## LaMn2SiGeC (P4mm)
PBEsol+DMFT results
theoretical band gap: 0.00 eV

## Sr6SnSiO2 (P4/mmm)
r²SCAN results
remark: doubtful: the gap is so narrow that the bands may be crossed or inverted
theoretical band gap: 0.05 eV

## Ga3As2Sb (Immm, #71), fixed In3As2Sb cell
r²SCAN results
theoretical band gap: 0.00 eV

## GaSr2SiAs (P21/m, #11)
LDA results
theoretical band gap: 0.00 eV